Computed values

[r²SCAN+rVV10] Cs8K8Pb15RhCl48 [P-1, No. 2]: formation energy per atom = -1.76 eV atom⁻¹